Computed values

crystal; space group; system; theory; remark; result
hydroxylated bixbyite In₂O₃(111) surface with a bridging OH density of 3.4 nm⁻²; -; "reaction O-ZnEt* + H2O → O-Zn(OH)* + C2H6 (co-reactant's ligand exchange; following O-H* + ZnEt2 → O-ZnEt* + C2H6; the grafted Zn is bonded to one O and one OH of the surface), surface supercell of 1.78 nm²"; RPBE//r²SCAN+rVV10; r2SCAN+rVV10 missed its lab check on barriers; "activation barrier (from the adsorbed state) 1.60 eV; transition-state energy (relative to the separated reactants) 1.13 eV; reverse barrier (from the adsorbed products) 1.05 eV"
H + P system (two neutral atoms in free space); -; lowest state found, E_int/V_nn, with V_nn the nuclear repulsion energy; scalar-relativistic r²SCAN; not checked against measurements; "screening function (0.6 Å apart) 0.0970; screening function (0.7 Å apart) 0.0633; screening function (0.8 Å apart) 0.0371; screening function (0.9 Å apart) 0.0175; screening function (1 Å apart) 0.00320; screening function (1.1 Å apart) -0.00698"
RuSi; Pm-3m; free-standing 0.56 nm diameter [111] nanowire, 10 atoms per repeat, as Ru5Si5, 300 K, current along the wire; r2SCAN meta-GGA; "not checked against measurements; magnetic here, unlike the bulk, perhaps spuriously"; "ballistic conductance 1.57 G₀; ballistic conductance per cross-sectional area 0.495 ×10¹⁵ S/m²; ratio to the bulk's ballistic conductance per area 1.14; ratio to the bulk's conductivity (at the same constant relaxation time) 0.396; share of the ballistic conductance in the majority spin channel 68 %"
one Mn dopant at a first-layer Ru lattice site of the Ru(0001) slab; -; -; rev-vdW-DF2; -; "height of Mn above the clean surface's top atoms 0.04 Å; displacement of Mn from the lattice site 0.04 Å; distance from Mn to the nearest Ru 2.61 Å; Bader charge of Mn 0.51 e; change in the slab's magnetic moment 2.4 μB; largest displacement of a host atom 0.02 Å"
zinc-blende gallium(III) arsenide; F-43m; point defect O_As, q = -1, O relaxed off-site, no electron–phonon scattering; PBEsol (partly with r²SCAN force constants) + T-matrix and Boltzmann transport; "the same calculation in r2SCAN missed its lab check on dopants that give free carriers; the defect's scattering is probably a little low; from a small supercell, whose images affect the defect strongly; rough, as an atom is too loosely held to be harmonic"; "lattice thermal conductivity at 300 K (1e17 defects/cm³) 35.7 W/(m K); lattice thermal conductivity at 300 K (1e18 defects/cm³) 34.1 W/(m K); lattice thermal conductivity at 300 K (1e19 defects/cm³) 27.2 W/(m K); lattice thermal conductivity at 300 K (1e20 defects/cm³) 11.5 W/(m K); lattice thermal conductivity at 300 K (1e21 defects/cm³) 2.34 W/(m K)"
gas-phase dissociative electron attachment e⁻ + Mo(NtBu)H → Mo(NtBu) + H⁻; -; -; r²SCAN-D4//ωB97X-D3(BJ); "not checked against measurements; a ground state's spin is unsure"; thermochemical threshold energy at 0 K 2.69 eV
adsorbate-free Ge(001)-(2×1); -; "reaction C (second layer) + Ge (top layer) → C (top layer) + Ge (second layer) (direct exchange between the top two layers; the two bonded atoms swap places directly, with no adatom or vacancy to help), surface supercell of 2.56 nm²"; RPBE//r²SCAN+rVV10; not checked against measurements; "activation barrier 1.87 eV; reverse barrier 1.84 eV"
HF adsorbed on δ-Ni₂Si(100) (b < a < c setting) with Ni termination; -; -; RPBE//rev-vdW-DF2; the same calculation in rev-vdW-DF2 missed its lab check; adsorption energy (negative if bound) -0.06 eV
reaction Rh(acac)3* → Rh(acac)2* + acac* on Si-terminated MnP-type RhSi(011) (axes b < a < c); -; acac: acetylacetonate; harmonic transition-state theory on r²SCAN+rVV10//rev-vdW-DF2; "the same calculation in rev-vdW-DF2 missed its lab check on barriers; the path may rise further; only an estimate, as no saddle converged"; "log10 of the forward rate constant in s⁻¹ (200 °C) 7.9; log10 of the forward rate constant in s⁻¹ (300 °C) 9.0; log10 of the forward rate constant in s⁻¹ (400 °C) 9.8; log10 of the backward rate constant in s⁻¹ (300 °C, per site at unit coverages) -21.9; log10 of the reaction probability per collision from the gas (300 °C) 0.0"
gaseous Ru(CO)3(PF3); -; name: tricarbonyl(trifluorophosphine)ruthenium; PBE0-D3(BJ)//ωB97X-D3(BJ); not checked against measurements; "vertical ionization energy 8.41 eV; adiabatic ionization energy 7.48 eV; vertical electron affinity 1.65 eV; adiabatic electron affinity 2.16 eV; anion vertical detachment energy 2.75 eV"
BN; F-43m; C on B's site, charge +1, atom: B with 4 N at 1.55 to 1.60 Å, 2.6 Å from the defect; HSE06 ΔSCF on r²SCAN geometries; such values missed their lab check, which had only other elements; core-level B 1s binding-energy shift (relative to the perfect crystal) 0.82 eV
W(110)/wz-AlN(0001)/W(110) heterostructure under short-circuit conditions; -; MFM stack with abrupt interfaces, single-domain FE of 12 cation layers, BCC tungsten strained to the FE lattice; HSE06 band edges on the r²SCAN+rVV10 line-up; this method missed its lab check; "electron barrier (interface that the polarization points away from) 2.18 eV; electron barrier (interface that the polarization points toward) 3.06 eV; hole barrier (interface that the polarization points away from) 3.50 eV; hole barrier (interface that the polarization points toward) 2.63 eV"
gas-phase reaction TeMe2 + NH3 → TeMe(NH2) + CH4; -; -; transition-state theory on ωB97M-V//PBE0-D3(BJ); "not checked against measurements; the barrier from the reactants' complex may be much higher"; "log10 of the rate per molecule in s⁻¹ under 100 Pa of the co-reactant (200 °C) -28.6; log10 of the rate per molecule in s⁻¹ under 100 Pa of the co-reactant (300 °C) -23.1; log10 of the rate per molecule in s⁻¹ under 100 Pa of the co-reactant (400 °C) -19.2"
bimolecular gas-phase addition step CH₃OH + MoO₂F₂ → Mo(OHCH₂O)(OH)F₂; -; -; r²SCAN-D4 on a saddle from the learned potential OrbMol-v2; "not checked against measurements; DFT didn't confirm this saddle"; transition-state electronic energy relative to the separated reactants (singlet path) 256.7 kJ/mol
amorphous InGaZnO4 of low density (4.75 g/cm³); -; "O atom (bonded to 2 Ga and 1 Zn; 3.22 Å from the defect) at interstitial H (charge +1; as a hydroxyl; nearest metals In at 2.6 Å, In at 2.6 Å, Zn at 3.7 Å, Zn at 3.7 Å and Zn at 3.8 Å)"; r2SCAN meta-GGA; "such values missed their lab check; a learned potential made the glass"; "quadrupole coupling C_Q of ¹⁷O -4.77 MHz; field-gradient asymmetry η 0.68"
bare RuAl (110) substrate; -; O atom (bonded to H and C, and to Ru of the surface) of intact adsorbed EtCOOH, θ = 1.00 nm⁻²; r²SCAN on r²SCAN+rVV10 geometries; -; "Bader charge of O (ground state) -1.14 e; Bader charge of O (with the core hole, counting its charge) -0.75 e; adsorbate's gain of Bader electrons with the core hole (which overstates the charge transfer) 0.57"
reaction SbClBr(g) + e⁻ → SbCl⁺(g) + Br(g) + 2e⁻; -; -; r²SCAN-D4//ωB97X-D3(BJ); not checked against measurements; thermochemical threshold energy at 0 K 11.25 eV
a-In–Ga–Zn–O with cation ratio In:Ga:Zn = 4:2:3; -; "In atom (bonded to 6 O; 2.69 Å from the defect) at an O vacancy holding two H (charge +2; as one H on metal and a hydroxyl; the missing O was bonded to 3 In; nearest metals In at 2.1 Å, In at 2.5 Å, Zn at 2.8 Å, In at 2.9 Å and Zn at 3.4 Å)"; r2SCAN meta-GGA; "such values missed their lab check, which had only other elements; a learned potential made the glass"; "quadrupole coupling C_Q of ¹¹⁵In 216 MHz; field-gradient asymmetry η 0.77"
atomic Cl adsorbed on Mo(110) precovered with 23.2 B per nm²; -; 1.12 nm² cell; rev-vdW-DF2; -; shortest bond from adsorbate Cl to surface B 1.79 Å
amorphous HfO2; -; one H2 molecule; rev-vdW-DF2 on r²SCAN+rVV10 geometries; "not checked against measurements; a learned potential made the glass; for the intact gas, which may also react with the glass"; solution energy at the lowest site (from the free gas, negative if bound, median over 5 cells) 0.32 eV
amorphous Sc2O3; -; -; r²SCAN on r²SCAN+rVV10 cells; a learned potential made the glass; "static dielectric constant 20.17; electronic dielectric constant 4.29"
gaseous Ge(SH)⁻; -; triplet, anion of: (sulfanyl)germanium; ωB97X-D3(BJ); -; zero-point energy 0.223 eV
second intermediate in the aqueous cleavage of the Si-O bond of SiF3-OB(OH)2 (a cluster model of borosilicate glass) by OH⁻; -; "3 further explicit waters, etchant at 1 mol/L, associative path; at this point: adduct"; ωB97M-V/SMD//B3LYP-D4; -; "Si-O Wiberg bond order (bond to the leaving group) 0.51; intrinsic atomic orbital charge on the central Si 1.95 e; intrinsic atomic orbital charge on the leaving O -0.87 e"
amorphous Al2O3 with 7.2 OH per nm²; -; "surface O atom (bonded to H and 2 Al; donating an H bond to O; 2.6 Å below the adsorbate-free surface's top heavy atom) beside intact adsorbed HfI4, coverage 0.90 per nm²"; r²SCAN ΔSCF on r²SCAN+rVV10 geometries; "its lab check passed, but had no case like this; one small patch, and a learned potential made the glass; the surface is metastable, as it has a lower form; a bond of the surface opens"; "core-level O 1s binding energy (from the vacuum level of the adsorbate-free surface, calibrated to one measured line) 537.69 eV; core-level O 1s binding-energy shift (relative to the substrate's own line) 1.66 eV; initial-state part of the O 1s shift (relative to the substrate's own line) 1.19 eV; final-state (screening) part of the O 1s shift (relative to the substrate's own line) 0.47 eV"
amorphous indium-zinc oxide (1:2 In:Zn); -; "Zn atom (neighbours O at 1.86 and 1.89 Å; nearest metal Zn at 2.65 Å; 2.22 Å from the defect) with the most spin in its sphere at an O vacancy holding one H (charge 0; as H on metal; the missing O was bonded to 1 In and 3 Zn; nearest metals Zn at 2.0 Å, Zn at 2.2 Å, Zn at 2.3 Å, In at 2.4 Å and Zn at 2.7 Å)"; HSE06 on r²SCAN geometries; "a learned potential made the glass; it may ionize in a larger cell; this form is never the stable one in HSE06"; "net s spin on the atom (in its PAW sphere) 0.069 electrons; net p spin on the atom (in its PAW sphere) 0.062 electrons; net d spin on the atom (in its PAW sphere) 0.017 electrons"
beta-Si3N4; P63/m; Al on Si's site, charge 0, spin 1/2, about Cs symmetry, nucleus: N with 2 Si at 1.77 Å and 1 Al at 1.91 Å, with the most spin; HSE06 hybrid DFT; -; "isotropic ¹⁴N hyperfine coupling a 24.4 MHz; axial ¹⁴N hyperfine coupling b (A∥ = a + 2b) 34.0 MHz; quadrupole coupling eQVzz/h of ¹⁴N 3.93 MHz; field-gradient asymmetry η 0.51; net spin on the atom (in its Voronoi cell) 0.685 electrons; net s spin on the atom (in its PAW sphere) 0.018 electrons"
polar orthorhombic (Pca21) HfO2 with Sr on 3.12% of the cation sites and compensating vacancies on 1.56% of the O sites; -; (111) film at -1% biaxial strain, one quasi-random Hf31SrO63 cell; r²SCAN+rVV10; -; "mean Bader charge of Sr 1.59 e; mean Bader charge of Hf 2.72 e; mean Bader charge of O -1.36 e"
SiHCl3 adsorbed on α-quartz SiO2(0001) with 9.7 geminal silanols per nm²; -; coverage 0.70 per nm², intact; r²SCAN+rVV10; this method missed its lab check; adsorption energy (negative if bound) -0.37 eV
bare W(110) slab; -; "reaction [C4H10O3P]* + Mo(PhEt)2 → [C4H10O3P]Mo(PhEt)* + PhEt (Mo(PhEt)2 = bis(ethylbenzene)molybdenum) at a full inhibitor layer of butylphosphonic acid (bound by BuPO3H2 → PC4H10O3* + ½ H2; 5.4 per nm²), less one molecule per cell,, supercell area of 1.48 nm²"; r²SCAN+rVV10; "not checked against measurements; the reference layer relaxed to a lower form"; reaction energy (from the separated reactants to the separated products) 2.45 eV
gas-phase dissociative electron attachment e⁻ + HfH(iPr)3 → Hf(iPr)3 + H⁻; -; -; B2GP-PLYP-D3(BJ)//ωB97X-D3(BJ); not checked against measurements; thermochemical threshold energy at 0 K 3.03 eV
net ALD reaction TiBr₄(g) + 4 SiH₄(g) → TiSi₂(s) + 8 H₂(g) + 2 SiBr₂(g); -; -; CCSD(T) with measured sublimation enthalpies and rev-vdW-DF2's formation energy of the solid; -; reaction enthalpy at 298 K 2.07 eV
2H-tungsten disulphide; P6₃/mmc; point defect Cᵢ; r²SCAN+rVV10 with HSE06 band edges; "a lower state may be missing; such peaks were too low in GaN"; emission peak if radiative (electron capture at charge 0) 0.43 eV